V12RhGa3 (space group Pmmm) by r²SCAN => Vzz at the Rh nucleus 0.64 ×10²¹ V/m², EFG asymmetry parameter η at the Rh site 0.30
iron(III) vanadate-II by r²SCAN+U => stiffness coefficient c44 68.7 GPa, stiffness coefficient c55 56.5 GPa, stiffness coefficient c66 51.1 GPa
CaAu₄Ga₂ (space group I4/mmm) by r²SCAN => absolute value of the nuclear quadrupole coupling constant of gallium 3.14 MHz, Ga NQR frequency ν_NQR (highest line) 1.57 MHz
GaAlGe (space group F-43m) by r²SCAN => D_calc 4.73 g cm⁻³
Ca2MnAs2 (space group Ibam) by r²SCAN shifted to the HSE06 gap => computed onset energy in excess of the band gap Eg 0.31 eV, absorption threshold for vertical transitions at α = 10 μm⁻¹ 2.38 eV, α_dir(589 nm) 0.23 per μm, ideal solar cell efficiency for a 0.5 μm thick absorber with direct absorption only 16.4 %
TbNiC₂ (space group Amm2) by r²SCAN => L* value 69, CIELAB a* (+ red, − green) 4, yellowness (b*) 7, chroma C* 8
PuOBr2 (space group Immm) by r²SCAN+rVV10 => in-plane hole effective mass m*h,∥ 2.4 m_0, effective hole mass for density of states calculations 10 m_0, NV (300 K) 7.9e+20 per cm³, spacing between the uppermost valence band and the next one of like spin 0.00 eV, separation of the valence-band edges of the two spin channels 0.89 eV
MnHCl3 (space group P-1) by HSE06 => computed lowest direct bandgap 4.72 eV
TaPdZn₂ (space group P4/mmm) by r²SCAN => L* value 76, CIELAB a* (+ red, − green) 3, yellowness (b*) 10, chroma C* 11
Ca₂RuRhGe₂ (space group P4̄m2) by r²SCAN => absolute value of the nuclear quadrupole coupling constant of germanium 9.72 MHz, Ge NQR frequency ν_NQR (highest line) 1.62 MHz
Ba₃WO₅Cl₂ (space group Cmcm) by r²SCAN => Cl 3p electron count per atom (filled states) 5.8, occupied Cl 3p band centre relative to the VBM -1.94 eV
SrGa₄Sn₂ (space group C2/c) by r²SCAN => unscreened free-electron (Drude) plasma energy 4.35 eV, unscreened plasma energy (minimum over polarisation directions) 2.49 eV, lowest-energy plasmon 13.01 eV, plasmonic FOM (−Re ε/Im ε) at 633 nm 0.31, solar-weighted absorptance of an optically thick sample 31 %, luminous transmittance of a 10 nm thick film 14 %
Na₃TmBi₂Se₆ (space group C2/m) by HSE06 (remark: 4f levels left out) => computed lowest direct bandgap 2.62 eV
HfSnS₄ (space group P2/m) by r²SCAN+rVV10 => Pugh ratio (K/G) 1.61, longitudinal sound velocity vL 3.57 km s⁻¹, shear wave velocity 2.08 km s⁻¹, mean sound velocity vm 2.31 km s⁻¹, characteristic Debye temperature Θ 242 K, κL,min 0.53 W m-1 K-1
Ag₂Au₂Zn₃ (space group C2/m) by r²SCAN => reflectivity (450 nm) 73 %, reflectivity (550 nm) 75 %, reflectivity (633 nm) 77 %, reflectivity (650 nm) 78 %
CuAg9 (space group Cmmm) by r²SCAN => width of the hyperbolic frequency range 0.00 eV, interband ε2 averaged over 800–2500 nm 1.2
Ti₃MoGa₄ (space group Pmn2₁) by r²SCAN => Vzz at the Mo nucleus -4.73 ×10²¹ V/m², EFG asymmetry parameter η at the Mo site 0.28, absolute value of the nuclear quadrupole coupling constant of molybdenum 2.52 MHz, Mo NQR frequency ν_NQR (highest line) 0.744 MHz
HfZr₃Sb₄ (space group P3m1) by r²SCAN => L* value 71, CIELAB a* (+ red, − green) 2, yellowness (b*) 0.00, chroma C* 2
Ba₂AgCuSe₂F₂ (space group P4̄m2) by r²SCAN => Vzz at the Ag nucleus 0.52 ×10²¹ V/m², EFG asymmetry parameter η at the Ag site 0.00, Vzz at the Ba nucleus 1.61 ×10²¹ V/m², EFG asymmetry parameter η at the Ba site 0.08, absolute value of the nuclear quadrupole coupling constant of barium 9.21 MHz, Ba NQR frequency ν_NQR (highest line) 4.61 MHz
CoSnAs (space group P21/c) by r²SCAN => distance between the nearest cobalt and arsenic atoms 2.26 Å, distance between the nearest cobalt and tin atoms 2.61 Å
Ba₃In₉Bi₂ (space group Immm) by r²SCAN => Vzz at the Bi nucleus -47.4 ×10²¹ V/m², EFG asymmetry parameter η at the Bi site 0.58, absolute value of the nuclear quadrupole coupling constant of bismuth 484 MHz, Bi NQR frequency ν_NQR (highest line) 78.3 MHz
Ba₂EuO₄ (space group I4/mmm) by HSE06 => computed bandgap 0.00 eV
NaLiGeF₆ (space group P312) by r²SCAN + spin-orbit coupling => valence-band spin splitting 3 meV, CB spin splitting 0.00 meV
ZrTa5 (space group Cmmm) by r²SCAN => mean Bader charge on zirconium atoms 0.91 e, mean Bader charge on tantalum atoms -0.18 e